DFT results

When CoTa (Pm-3m, no. 221) is calculated with DFT-LDA (remark: not the ground state), the net magnetization is 0.00 Bohr magnetons per atom.
When VAu2 (Cmcm, no. 63) (-4.5% uniaxial strain parallel to [100]) is calculated with DFT (PBEsol), the net magnetization is 0.00 Bohr magnetons per atom.
When U2Pt2Sn (P4/mbm) (+4.5% shear strain between [100] and [001]) is calculated with DFT (PBEsol), the net magnetization is 0.73 Bohr magnetons per atom.
When CuMoO4-III (P-1) is calculated with AM05, the net magnetization is 0.00 Bohr magnetons per atom.
We ran hybrid DFT (HSE06) on LaFe2Sn (P63/mmc) and found that its net magnetization is 1.18 Bohr magnetons per atom.
We ran hybrid DFT (HSE06) on zircon-type LuCrO4 (ferromagnetic (001) planes stacked antiferromagnetically) and found that its net magnetization is 0.00 Bohr magnetons per atom.
When Cs2CrClBr5 (I4mm, no. 107) is calculated with SOGGA, the net magnetization is 0.23 Bohr magnetons per atom.
We ran DFT (PBEsol) on CaCePd2As2 (Pmma, no. 51) and found that its net magnetization is 0.03 Bohr magnetons per atom.
We ran DFT (PBEsol) on Co4Ag3Al (Cm, no. 8) and found that its net magnetization is 0.69 Bohr magnetons per atom.
We ran WC on YMnCuSb2 (I-4m2) (remark: not the ground state) and found that its net magnetization is 0.66 Bohr magnetons per atom.
When Co3Pd2 (P4/mmm, no. 123) is calculated with DFT (PBEsol), the net magnetization is 1.22 Bohr magnetons per atom.
When Cd3MnS3Se (Amm2) (+2% biaxial strain in the (001) plane) is calculated with MS1, the net magnetization is 0.62 Bohr magnetons per atom.